Al(C2H5)3 adsorbate on the NiAl(110) slab with mixed Al–Ni termination and a pre-existing adlayer of 4.3 CO units per nm², lateral cell area: 0.94 nm²
functional: optB88-vdW//rev-vdW-DF2
remark: the same calculation in rev-vdW-DF2 missed its lab check on clean surfaces; it may split as it lands
adsorption energy (negative if bound): -1.26 eV
change in adsorption energy from the clean surface (positive if weaker): -0.01 eV

(benzene)(1,3-cyclohexadiene)ruthenium adsorbed on amorphous SiO2 with 4.1 Si-CH3 per nm², coverage 0.69 per nm², intact
functional: rev-vdW-DF2//r2SCAN+rVV10
remark: not checked against measurements; one small patch, and a learned potential made the glass
adsorption energy (negative if bound): -0.53 eV

Mo((CH3)3CN)2(N(CH3)2)2 adsorbed on Mo(321) precovered with 5.4 Al per nm², lateral cell area: 1.67 nm²
functional: optB88-vdW//rev-vdW-DF2
remark: the same calculation in rev-vdW-DF2 missed its lab check on clean surfaces
adsorption energy (negative if bound): -3.03 eV

SiHF3 on Ir(111)
functional: rev-vdW-DF2
remark: this method missed its lab check
adsorption energy (negative if bound): -0.22 eV
formation energy (against HF(g), SiH4(g) and H2(g)): -4.13 eV

Hf(NMe2)4 adsorbed on a free monolayer of MoS2, coverage 0.72 per nm², intact
functional: r2SCAN+rVV10
remark: not checked against measurements
adsorption energy (negative if bound): -0.74 eV

SiCl2 adsorbed on Si-precovered Rh(111) with 15.9 Si atoms per nm², lateral cell area: 1.01 nm²
functional: rev-vdW-DF2
remark: this method missed its lab check on clean surfaces
adsorption energy (negative if bound): -1.77 eV
change in adsorption energy from the clean surface (positive if weaker): 1.64 eV

1,2,4-triazole adsorbed on 4H-SiC(0001), with one OH on each top Si atom, undissociated, 1.02 molecules/nm²
functional: HSE06-D3//r2SCAN+rVV10
remark: not checked against measurements; an idealized termination
adsorption energy (negative if bound): -0.59 eV

Si0.5Ge0.5(100)-(2×1) with H-capped dimers (one H per dimer atom) and adsorbed PH3, undissociated, 0.82 molecules/nm²
functional: RPBE-D3//r2SCAN+rVV10
remark: not checked against measurements; one random arrangement of the alloy
adsorption energy (negative if bound): -0.20 eV

Ta(CH3)3Cl2 adsorbed on the N termination of epsilon-TaN(10-11)
functional: RPBE//rev-vdW-DF2
remark: the same calculation in rev-vdW-DF2 missed its lab check; some starts fell apart, so it may be short-lived
adsorption energy (negative if bound): -1.54 eV
formation energy (against Ta(s), CH4(g), HCl(g) and H2(g)): -0.48 eV

adsorbed H2Se on unpassivated Ge(100) with a p(2×2) buckled-dimer reconstruction, undissociated, 0.78 molecules/nm²
functional: HSE06-D3//r2SCAN+rVV10
remark: the same calculation in r2SCAN+rVV10 missed its lab check; at best metastable, as a reacted form is lower in r2SCAN+rVV10
adsorption energy (negative if bound): -0.96 eV

SiH(NMe2)3 adsorbed on fluorinated α-Al2O3(0001), with 15.3 bridging F per nm², undissociated, 0.73 molecules/nm²
functional: rev-vdW-DF2//r2SCAN+rVV10
remark: not checked against measurements
adsorption energy (negative if bound): -0.42 eV

CO on Co(0001)
functional: optB88-vdW//rev-vdW-DF2
remark: the same calculation in rev-vdW-DF2 missed its lab check
adsorption energy (negative if bound): -1.71 eV
formation energy (against CH4(g), H2O(g) and H2(g)): 0.92 eV

Ru(EtCp)2 adsorbed on Ru(0001), with a quarter layer of O in hcp hollows (2×2), undissociated, 0.99 molecules/nm²
functional: rev-vdW-DF2
remark: not checked against measurements
adsorption energy (negative if bound): -1.27 eV

SiMe3(NHSiMe3) adsorbed on AlN(0001), with NH2 on three in four of the top Al atoms and NH3 on the rest, undissociated, 1.00 molecules/nm²
functional: r2SCAN+rVV10
remark: not checked against measurements; the slab has an unscreened polarization field
adsorption energy (negative if bound): -0.60 eV

SiH2 on bare NiSi(010), Miller indices referred to the Pnma cell with b as the short axis, undissociated, 0.89 molecules/nm²
functional: vdW-DF2
remark: not checked against measurements; the slab relaxes otherwise than in r2SCAN+rVV10; the thin slab distorts; the surface is metastable, as it has a lower form; at best metastable, as a reacted form is lower in r2SCAN+rVV10; a bond of the surface opens
adsorption energy (negative if bound): -2.70 eV

CH3 adsorbed on W(110)
functional: RPBE//rev-vdW-DF2
remark: the same calculation in rev-vdW-DF2 missed its lab check
adsorption energy (negative if bound): -2.09 eV
formation energy (against CH4(g) and H2(g)): 0.28 eV

CH2NH adsorbate on Ru/Si-terminated RuSi(110) in the CsCl structure
functional: RPBE//rev-vdW-DF2
remark: the same calculation in rev-vdW-DF2 missed its lab check
adsorption energy (negative if bound): -0.39 eV
formation energy (against CH4(g), NH3(g) and H2(g)): 2.07 eV

GaMe3 adsorbed on hydroxylated β-Ga2O3(010), with 5.8 terminal OH and 5.8 bridging OH per nm², coverage 0.73 per nm², intact
functional: rev-vdW-DF2//r2SCAN+rVV10
remark: not checked against measurements
adsorption energy (negative if bound): -0.88 eV

clean GaN(10-10) with adsorbed N2, undissociated, 1.01 molecules/nm²
functional: r2SCAN+rVV10
remark: not checked against measurements
adsorption energy (negative if bound): -0.28 eV

dicobalt hexacarbonyl tert-butylacetylene adsorbed on fluorinated monoclinic HfO2(-111), with 18.3 F per nm², undissociated, 0.76 molecules/nm²
functional: RPBE-D3//r2SCAN+rVV10
remark: not checked against measurements; the surface is metastable, as it has a lower form; a bond of the surface opens
adsorption energy (negative if bound): -0.49 eV

Ga(CH3)3/InP(110) (clean surface), undissociated, 0.68 molecules/nm²
functional: rev-vdW-DF2//r2SCAN+rVV10
remark: the same calculation in r2SCAN+rVV10 missed its lab check; at best metastable, as a reacted form is lower in r2SCAN+rVV10
adsorption energy (negative if bound): -0.99 eV

SiH4 adsorbate on a hydroxylated monoclinic ZrO2(-111) surface with a bridging OH coverage of 4.5 per nm², undissociated, 0.75 molecules/nm²
functional: RPA+rSE@PBEsol//r2SCAN+rVV10
remark: not checked against measurements; a bond of the surface opens
adsorption energy (negative if bound): -0.55 eV

Sb(SiMe3)3 adsorbed on bare Cu(111), undissociated, 0.67 molecules/nm²
functional: vdW-DF2
remark: the same calculation in r2SCAN+rVV10 missed its lab check
adsorption energy (negative if bound): -1.23 eV

adsorbed ZnCl2 on hydroxylated bixbyite-type In2O3(111), 3.4 bridging OH/nm², undissociated, 0.56 molecules/nm²
functional: rev-vdW-DF2//r2SCAN+rVV10
remark: not checked against measurements; a bond of the surface opens
adsorption energy (negative if bound): -1.93 eV

Zr(NEtMe)4 adsorbed on hydroxylated anatase TiO2(001), with 4.7 terminal OH per nm², undissociated, 0.39 molecules/nm²
functional: rev-vdW-DF2//r2SCAN+rVV10
remark: not checked against measurements; the gap nearly closes, so it's sensitive to the cell and method; the real surface's reconstruction is left out; at best metastable, as a reacted form is lower in r2SCAN+rVV10
adsorption energy (negative if bound): -0.78 eV

WF6 adsorbed on diamond(100)-(2×1), with one H on each dimer atom, coverage 0.99 per nm², intact
functional: RPBE-D3//r2SCAN+rVV10
remark: not checked against measurements; the gap nearly closes, so it's sensitive to the cell and method
adsorption energy (negative if bound): -0.32 eV

RuO3 adsorbed on the (100) facet of RuAl with Al as the terminating layer
functional: RPBE//rev-vdW-DF2
remark: the same calculation in rev-vdW-DF2 missed its lab check
adsorption energy (negative if bound): -5.32 eV
formation energy (against Ru(s), H2O(g) and H2(g)): 0.20 eV

AlH2(CH2CHCH2) on the Al/Ir-terminated (110) surface of IrAl
functional: optB88-vdW//rev-vdW-DF2
remark: the same calculation in rev-vdW-DF2 missed its lab check; a bond is so stretched that an adsorbate may be little more than its pieces
adsorption energy (negative if bound): -3.56 eV
formation energy (against Al(s), CH4(g) and H2(g)): 0.35 eV

BCl3 adsorbed on a β-Si3N4(0001) surface terminated with 6.0 NH2 nm⁻² and 6.0 NH nm⁻², undissociated, 0.67 molecules/nm²
functional: RPA@PBEsol//r2SCAN+rVV10
remark: not checked against measurements
adsorption energy (negative if bound): -1.51 eV

H2O adsorbed on Si-terminated tetragonal MoSi2(112) precovered with 12.1 O per nm², 1.24 nm² cell
functional: rev-vdW-DF2
remark: this method missed its lab check on clean surfaces; the surface itself rearranges; the layer has a lower arrangement that the search missed; may include a further rebuilding of the surface
adsorption energy (negative if bound): -1.29 eV
change in adsorption energy from the clean surface (positive if weaker): -0.85 eV

atomic I adsorbed on Al-terminated θ-CuAl2(001) precovered with 10.9 F per nm², lateral cell area: 1.46 nm²
functional: RPBE//rev-vdW-DF2
remark: the same calculation in rev-vdW-DF2 missed its lab check on clean surfaces; the surface itself rearranges; the layer has a lower arrangement that the search missed; the search may have missed a lower arrangement of the layer; may include a further rebuilding of the surface
adsorption energy (negative if bound): -2.56 eV
change in adsorption energy from the clean surface (positive if weaker): -0.18 eV

CF2 on fluorinated bixbyite Y2O3(111) (3.1 bridging F/nm²), undissociated, 0.52 molecules/nm²
functional: r2SCAN+rVV10
remark: not checked against measurements; at best metastable, as a reacted form is lower in r2SCAN+rVV10
adsorption energy (negative if bound): -2.36 eV